* a-Si3N4 with 4.3 F/nm² and 4.3 NH/nm², Cl atom (bonded to Zr; one of 4 alike) of intact adsorbed ZrCl4, coverage 0.86 × 10¹⁴ cm⁻²: r2SCAN+rVV10 (remark: one small patch, and a learned potential made the glass; the surface is metastable, as it has a lower form) internuclear distance of the chlorine-zirconium bond 2.37 Å, vertical offset Δz from the highest non-H atom of the pre-adsorption surface 1.8 Å